ZrFeCo4 (space group F-43m), Al substituting for Fe, 1 in 4 | r2SCAN+rVV10 | average DOS within approximately ±0.4 eV of the Fermi level 0.901 states/eV per atom | near-EF spin polarization -55.02 % | total spin magnetic moment of the cell 31.53 μB | maximum atom-resolved spin moment 3.091 μB
CuAg2SiS4 (space group I-4, no. 82) | MS-PBEl | average DOS within approximately ±0.4 eV of the Fermi level 0.548 states/eV per atom
SnGe6Si (space group R3, no. 146) | r2SCAN meta-GGA | average DOS within approximately ±0.4 eV of the Fermi level 0.135 states/eV per atom
CaAg2GeSi (space group I4mm), neutral Si-on-Ge antisite, 25-atom cell | WC | average DOS within approximately ±0.4 eV of the Fermi level 0.316 states/eV per atom